Computed values

Compound; Space group; Method; Elastic stiffness coefficient c33 [GPa]; Elastic stiffness coefficient c44 [GPa]; Poisson's ratio νH in the Hill approximation; Polycrystalline longitudinal sound velocity [km/s]; Speed of sound (shear waves, polycrystal) [km/s]; Elastic Debye temperature θD [K]
SrCd3Ga2; P6/mmm, hexagonal; DFT-PBEsol; 76.63; 19.45; 0.323; 3.350; 1.712; 200.7